Simulation summary

[r2SCAN+rVV10] single Ir adatom at a triangular-microfacet step edge (B step) on the (111) face of Ag (remark: this method missed its lab check on metal adatoms; the adatom is metastable, as it's lower once it enters or rearranges the surface; functionals disagree on its spin): adatom binding energy at the foot of the step, relative to the free atom (negative if bound) = -4.444 eV
[r2SCAN+rVV10] In adatom at a close-packed Au(100) step (remark: this method missed its lab check on metal adatoms): adatom binding energy at the foot of the step, relative to the free atom (negative if bound) = -3.635 eV
[DFT (PBEsol)] single Ir adatom at a triangular-microfacet step edge (B step) on the (0001) face of Hf (remark: the same calculation in r2SCAN+rVV10 missed its lab check on metal adatoms; the adatom is metastable, as it's lower once it enters or rearranges the surface): adatom binding energy at the foot of the step, relative to the free atom (negative if bound) = -9.854 eV
[RPBE] single Ti adatom at a triangular-microfacet step edge (B step) on the (111) face of Pt (remark: the same calculation in r2SCAN+rVV10 missed its lab check on metal adatoms; the adatom is metastable, as it's lower once it enters or rearranges the surface; the program warned about an electronic state): adatom binding energy at the foot of the step, relative to the free atom (negative if bound) = -6.866 eV